Q: What does PET-MAD-S 1.6+D3(BJ) (machine-learned potential) give for Ag2Cs2Se4Zr (#21) (C222 order with 50% unlike pairs)?
A: The energy measured from that of the C222 ordering with an unlike-pair fraction of 100% is 29.19 meV atom⁻¹.

Q: What does DFT-r2SCAN give for Ag2K2S4Ti (#3) (C222 order with 50% unlike pairs)?
A: The energy measured from that of the C222 ordering with an unlike-pair fraction of 100% is 33.93 meV atom⁻¹.